First-principles data

| Compound | System | Theory | Remark | C_Q (e²qQ/h) of ¹⁷O [MHz] |
|---|---|---|---|---|
| glassy InGaZnO4 | O atom (bonded to 2 In and 1 Ga; 3.27 Å from the defect) at an O vacancy holding one H (charge +1; as H on metal; the missing O was bonded to 2 In and 1 Zn; nearest metals In at 2.0 Å, In at 2.2 Å, Zn at 2.6 Å, Ga at 3.4 Å and Ga at 3.6 Å) | LAK on r2SCAN geometries | such values missed their lab check; a learned potential made the glass; includes a lasting rearrangement of the glass | 3.98 |